First-principles data

compound; system; theory; remark; ΔG(lower → upper point) at T = 25 °C using the barrier-determining pair from ωB97M-V [kJ mol⁻¹]
reaction of Si(NH2)(OH)2-NH2 (SiN cluster model) with liquid water to break the Si-N bond; associative pathway in pure water, 3 extra explicit H2O; B3LYP-D4/C-PCM; "this method missed its lab check; ωB97M-V's Si-N barriers are far below those from measured etch rates"; 59.7
Si-N cleavage in SiH2(NH2)-NHSiH3 (cluster model of H-rich nitride or polysilazane, water as reactant and solvent); associative pathway in pure water, 3 extra explicit H2O; B3LYP-D4/C-PCM; "this method missed its lab check; ωB97M-V's Si-N barriers are far below those from measured etch rates"; 74.3
aqueous oxidation of the Si-Si bond of SiH2-SiH2 in the ring SiH2(SiH2)3 (a cluster model of amorphous silicon) by H2O2; etchant conc. 1 M, single-step oxidation, 3 added explicit H₂O; B3LYP-D4/C-PCM; this method missed its lab check; 109.5
wet chemical oxidation of the Si-Si bond in silicon (cluster model Si(OH)3-SiH3) by aqueous HO2⁻; multistep oxidation pathway, [etchant] = 1 M, without additional explicit water; B3LYP-D4/C-PCM; "this method missed its lab check; with so few waters the separated reactants lie too high, so the etchant seems too reactive"; 36.0
the aqueous oxidation of the Si-Ge bond of Si(GeH3)(OH)2-GeH3 (a cluster model of SiGe) by ClO⁻; 3 further explicit waters, etchant at 1 mol/L, multistep oxidation; B3LYP-D4/C-PCM; "this method missed its lab check; ωB97M-V's barriers for Ge and SiGe are far above those from measured etch rates"; 41.6
F⁻-mediated aqueous-phase reaction of H2O with the silicon cluster model Si(SiH3)2(OH)-SiH3 that breaks the Si–Si bond; 3 additional explicit water molecules, 1 M etchant, direct pathway without adduct formation; B3LYP-D4/C-PCM; this method missed its lab check; 93.9
the aqueous cleavage of the Si-H bond of Si(OSiH3)3-H (a cluster model of silicon's native oxide) by OH⁻ with N(CH3)4⁺; 3 further explicit waters, etchant at 1 mol/L, its parts already together, associative path; B3LYP-D4/C-PCM; this method missed its lab check; 51.1
Si–O bond-breaking reaction of the HF2⁻ anion with the silylated oxide or low-κ film model cluster SiF3-OSi(CH3)3 in water; plus 3 explicit H2O, etchant conc. 1 M, proceeding associatively; B3LYP-D4/C-PCM; "this method missed its lab check; rough, as its top isn't a saddle"; 33.1
Si–H bond-breaking reaction of Si(GeH3)2(OH)–H, a cluster model for SiGe, with OH⁻(aq); plus 3 explicit H2O, etchant conc. 1 M, proceeding associatively; B3LYP-D4/C-PCM; this method missed its lab check; 80.0
the aqueous cleavage of the Ga-N bond of Ga(OH)2(H2O)-NHGa(OH)2(H2O) (a cluster model of GaN) by HCl; 3 further explicit waters, etchant at 1 mol/L, its parts already together, a path on which the metal first binds the new group; B3LYP-D4/C-PCM; "this method missed its lab check; the metal has fewer neighbors than in many solids, so may react far more easily than its film; the metal may hold too few waters; ωB97M-V's barriers on metals are below measured ones; forms with a further bridge, which can be much lower, were left out"; 65.7
aqueous oxidation of the Si-H bond of Si(SiH3)(CH3)(OH)-H (a cluster model of silicon with carbon) by H2O2; extra explicit H2O: 3, etchant: 1 mol/L, reaction type: multistep oxidation; B3LYP-D4/C-PCM; this method missed its lab check; 117.7
aqueous reaction of water with the SiGe model cluster Ge(SiH3)2F-SiH3 that breaks the Ge–Si bond; associative pathway in pure water, 3 extra explicit H2O; B3LYP-D4/C-PCM; "this method missed its lab check; ωB97M-V's barriers for Ge and SiGe are far above those from measured etch rates"; 171.0
aqueous cleavage of the Si-Si bond of SiF-Si across the dimer of a nine-atom cage cut from Si(100) and capped with H (a cluster model of silicon) by HF; plus 3 explicit H2O, etchant conc. 1 M, proceeding associatively; B3LYP-D4/C-PCM; this method missed its lab check; 90.6
OH⁻-mediated Si–O bond scission in the SiO2 model cluster Si(OSiH3)2(OCH3)-OSiH3 in water; plus 3 explicit H2O, etchant conc. 1 M, proceeding associatively; B3LYP-D4/C-PCM; this method missed its lab check; 65.5
aqueous cleavage of the Ti-N bond of Ti(NH2)3-NHTi(NH2)3 (a cluster model of a nitrogen-rich nitride of Ti) by HF with H3O⁺; reactants plus 3 explicit H2O, preformed etchant complex conc. 1 M, incoming group attaches to the metal first; B3LYP-D4/C-PCM; "this method missed its lab check; the vibrations don't confirm a saddle; a lower path may exist; the metal has fewer neighbors than in many solids, so may react far more easily than its film; the metal may hold too few waters; ωB97M-V's barriers on metals are below measured ones; forms with a further bridge, which can be much lower, were left out"; 112.0
H3PO4-assisted hydrolysis of the Si–O bond in Si(OH)3-OSn(OH)3 (tin silicate cluster model) in aqueous solution; plus 3 explicit H2O, etchant conc. 1 M, proceeding associatively; B3LYP-D4/C-PCM; "this method missed its lab check; the metal has fewer neighbors than in many solids, so may react far more easily than its film; the metal may hold too few waters; forms with a further bridge, which can be much lower, were left out"; 72.8
Si-N bond breaking by acid hydrolysis (H3O⁺, aqueous) in the Si(NH2)3-N(CH3)2 cluster model of SiCN; plus 3 explicit H2O, etchant conc. 1 M, proceeding associatively; B3LYP-D4/C-PCM; "this method missed its lab check; probably overstates the barrier, as another protonated group would leave first; ωB97M-V's Si-N barriers are far below those from measured etch rates"; 25.8
aqueous cleavage of the Si-O bond of Si(OH)2-O in the ring Si(OH)2O(Si(OH)2O)3 (a cluster model of SiO2) by F⁻; plus 3 explicit H2O, etchant conc. 1 M, proceeding associatively; B3LYP-D4/C-PCM; this method missed its lab check; 66.0
Si–Si bond cleavage in the SiGe cluster model SiH(GeH3)(SiH3)-SiH3 by OH⁻ in aqueous solution; plus 3 explicit H2O, etchant conc. 1 M, proceeding associatively; B3LYP-D4/C-PCM; this method missed its lab check; 82.4
the aqueous cleavage of the Si-Si bond of SiH2(OH)-Si(SiH3)2GeH3 (a cluster model of SiGe) by HF2⁻; 3 further explicit waters, etchant at 1 mol/L, associative path; B3LYP-D4/C-PCM; "this method missed its lab check; rough, as its top isn't a saddle"; 75.0
aqueous-phase Si–Si bond scission by water (aided by NH3) in the Si(OH)3-SiH3 cluster model of Si; plus 3 explicit H2O, etchant conc. 1 M, proceeding associatively; B3LYP-D4/C-PCM; this method missed its lab check; 63.0
aqueous cleavage of the Si-H bond of Si(SiH3)(PH2)(OH)-H (a cluster model of silicon with phosphorus) by HF2⁻; plus 3 explicit H2O, etchant conc. 1 M, proceeding associatively; B3LYP-D4/C-PCM; this method missed its lab check; 70.8
the aqueous cleavage of the Si-Ge bond of SiH(GeH3)F-GeH3 (a cluster model of SiGe) by OH⁻; 3 further explicit waters, etchant at 1 mol/L, associative path; B3LYP-D4/C-PCM; "this method missed its lab check; rough, as its top isn't a saddle; ωB97M-V's barriers for Ge and SiGe are far above those from measured etch rates"; 41.7
F⁻-induced Si–O bond scission in the SiO2 model cluster Si(OH)3-OSi(OH)3 in water; plus 2 explicit H2O, etchant conc. 1 M, proceeding associatively; B3LYP-D4/C-PCM; this method missed its lab check; 74.1
aqueous oxidation of the Si-Si bond of SiH(OSiH3)(SiH3)-SiH3 (a cluster model of silicon's native oxide) by peracetic acid; extra explicit H2O: 3, etchant: 1 mol/L, reaction type: multistep oxidation; B3LYP-D4/C-PCM; this method missed its lab check; 83.9
aqueous cleavage of the In-O bond of In(OH)2(H2O)-OSn(OH)3 (a cluster model of an oxide of In, Ga, Zn or Sn, such as IGZO or ITO) by H3PO4; 3 additional explicit H₂O, etchant at 1 mol L⁻¹, path starting with binding of the new group at the metal center; B3LYP-D4/C-PCM; "this method missed its lab check; the metal has fewer neighbors than in many solids, so may react far more easily than its film; the metal may hold too few waters; ωB97M-V's barriers on metals are below measured ones; forms with a further bridge, which can be much lower, were left out"; 44.2
aqueous cleavage of the Si-C bond of Si(OH)3-C≡CH (a cluster model of a low-k film, as made or after a plasma) by HF2⁻; plus 3 explicit H2O, etchant conc. 1 M, proceeding associatively; B3LYP-D4/C-PCM; "this method missed its lab check; B3LYP-D4 and ωB97M-V disagree, so the saddle may be misplaced"; 90.4
Ge-H hydrolysis of GeH(GeH3)2-H by H2O (Ge cluster model, aqueous); in neat water with 4 additional explicit waters, direct route without adduct formation; B3LYP-D4/C-PCM; "this method missed its lab check; ωB97M-V's barriers for Ge and SiGe are far above those from measured etch rates"; 190.9
OH⁻-mediated Si–N bond breaking in the Si(NHSiH3)(OH)2-NHSiH3 cluster model of silicon nitride in water; plus 3 explicit H2O, etchant conc. 1 M, proceeding associatively; B3LYP-D4/C-PCM; "this method missed its lab check; ωB97M-V's Si-N barriers are far below those from measured etch rates"; 77.8
Si–N bond cleavage by F⁻ in the silicon nitride cluster model Si(NH2)2F-NHSiH3 in aqueous solution; plus 2 explicit H2O, etchant conc. 1 M, proceeding associatively; B3LYP-D4/C-PCM; "this method missed its lab check; ωB97M-V's Si-N barriers are far below those from measured etch rates"; 63.5
the aqueous cleavage of the Si-O bond of Si(CH3)2(OH)-OSiH3 (a cluster model of a low-k organosilicate) by F⁻; 3 further explicit waters, etchant at 1 mol/L, associative path; B3LYP-D4/C-PCM; this method missed its lab check; 92.3
the aqueous cleavage of the In-As bond of In(OH)2(H2O)-AsH2 (a cluster model of InAs) by HF; 3 further explicit waters, etchant at 1 mol/L, a path on which the metal first binds the new group; B3LYP-D4/C-PCM; "this method missed its lab check; the metal has fewer neighbors than in many solids, so may react far more easily than its film; the metal may hold too few waters; ωB97M-V's barriers on metals are below measured ones"; 102.6